DFT results

Crystal & Space group & Case & Theory & Mean phonon Γ/ω at 100 K (r2SCAN+U BTE) [%] \\
\hline
NiAsO₃ & P2₁/c & temperature: 100 & Boltzmann equation in r²SCAN+U & 2.01 \\